Simulation summary

With r²SCAN, we obtain for trigonal GaAl2N2P (space group P3m1, #156) an average DOS within approximately ±0.4 eV of the Fermi level of 0.038 states/eV per atom.
With r²SCAN, we obtain for the (10-11) surface of AgIn12Bi6 (space group R-3) (16.2 Å film) a workfunction of 3.98 eV.